Simulation summary

compound	space group	case	functional	remark	result
O8PbRu3	Cmmm	-	DFT (r2SCAN)	-	electronic density of states near the Fermi level (within about 0.4 eV) 0.589 states/eV per atom
WTi2ReS8	P-6m2	+1.6% biaxial strain in the (0001) plane, other dimensions held	PBE+D3(BJ)	doubtful: the average over energy may be far from the value at the Fermi level itself, and can even change the other way	electronic density of states near the Fermi level (within about 0.4 eV) 0.367 states/eV per atom; spin polarization ratio near the Fermi energy 6.86 %
B7InP8	Pmm2	at 3 GPa	r2SCAN+D3(BJ)	-	electronic density of states near the Fermi level (within about 0.4 eV) 0.079 states/eV per atom
FeTaSe4	P-6m2	spins alternating (10-10) planes	rVV10	-	electronic density of states near the Fermi level (within about 0.4 eV) 0.713 states/eV per atom; maximum local spin moment 1.663 Bohr magnetons; E − E_FM (reference started ferromagnetic) 49.87 meV per Fe atom
LiNa5Se6	P-62m	+1.6% uniaxial strain along [001]	r2SCAN+rVV10	-	electronic density of states near the Fermi level (within about 0.4 eV) 0.179 states/eV per atom
Mo3ReS8	Pmm2	-1.5% biaxial strain in the (010) plane	optB86b-vdW	-	electronic density of states near the Fermi level (within about 0.4 eV) 0.229 states/eV per atom
HfNb2N3	P4/mmm	-	DFT (PBE)	-	electronic density of states near the Fermi level (within about 0.4 eV) 0.451 states/eV per atom
MoS8VW2	P3m1	at 1.5 GPa	PBE+D3(BJ)	-	electronic density of states near the Fermi level (within about 0.4 eV) 0.163 states/eV per atom; spin polarization ratio near the Fermi energy -21.09 %; maximum local spin moment 0.665 Bohr magnetons
ordered Ge0.5Si4.5C2	Cm	+1.5% biaxial strain in the (100) plane, other dimensions held	DFT (r2SCAN)	-	electronic density of states near the Fermi level (within about 0.4 eV) 0.069 states/eV per atom; E_strain 6.612 meV atom⁻¹; mean in-plane stress σ_∥ (positive = tensile) 4.940 GPa
Cu3PS4 (copper thiophosphate)	Pc	-	DFT (PBEsol)	-	electronic density of states near the Fermi level (within about 0.4 eV) 0.475 states/eV per atom; ΔE relative to the Pmn21 configuration 134.8 meV atom⁻¹
C6CrTa2W3	Cm	-	WC	doubtful	electronic density of states near the Fermi level (within about 0.4 eV) 0.448 states/eV per atom
FeB-type TiSi	Pnma	-	PBEsol+SOC	doubtful: the average over energy may be far from the value at the Fermi level itself, and can even change the other way	electronic density of states near the Fermi level (within about 0.4 eV) 0.400 states/eV per atom